First-principles data

crystal & symmetry & functional & bulk modulus B [GPa] \\
\hline
CsHgScCl$_6$ & P312, #149 & HSE06 & 15 \\
SrCaPd$_2$In$_4$Si$_2$ & C2, #5 & PET-OMAD-S (machine-learned potential) & 68 \\
SrAlBr$_6$ & Fm$\bar{3}$m, #225 & MACE-MPA-0 (machine-learned potential) & 18 \\
BaSr$_2$Co$_3$O$_6$ & C2, #5 & MACE-MPA-0 (machine-learned potential) & 78 \\